DFT results

Within vdW-DF2, MgCp2 adsorbed on Mo(110), with half a layer of O in threefold hollows (2×1) (not dissociated, surface concentration 0.89E14 cm-2) (remark: partly dissociated, with a bond stretched by over 18%) is found to have a shortest bond from adsorbate Mg to surface O of 2.05 Å.